rev-vdW-DF2 predicts that HiPr-amd adsorbed on Al/Cu-terminated η2-CuAl(001) (axes b < c < a) (HiPr-amd: N,N'-diisopropylacetamidine) has a nearest surface Al distance from adsorbate C of 2.09 Å, a nearest surface Al distance from adsorbate N of 1.88 Å, a max. C-C bond length (adsorbate) of 1.54 Å and a r<sub>max</sub>(C–N), adsorbate-internal bonds of 1.61 Å. rev-vdW-DF2 gives RuCl₂(CO)₃(ads) on RuAl(100) (Al-term., 5.6 CH₃/nm² preadsorbed) (1.07 nm² surface supercell) (remark: the layer rearranges into a higher form than its reference, and a lower one may exist) a nearest surface Al distance from adsorbate C of 2.15 Å, a nearest surface Al distance from adsorbate O of 2.04 Å, a nearest surface Al distance from adsorbate Cl of 2.34 Å, a r<sub>max</sub>(Ru–C), adsorbate-internal bonds of 1.93 Å, a r<sub>max</sub>(C–O), adsorbate-internal bonds of 1.24 Å and a r<sub>max</sub>(Ru–Cl), adsorbate-internal bonds of 2.54 Å. rev-vdW-DF2 predicts that CH<sub>2</sub>CCHC adsorbed on Al/Cu-terminated θ-CuAl<sub>2</sub>(101) has a nearest surface Al distance from adsorbate C of 1.99 Å, a nearest surface Cu distance from adsorbate C of 2.13 Å, a max. C-C bond length (adsorbate) of 1.44 Å and a r<sub>max</sub>(C–H), adsorbate-internal bonds of 1.11 Å.